DFT results

Y2Rh3Si5 (space group C2/c)
functional: r2SCAN
single-crystal elastic constant C46: -8.5 GPa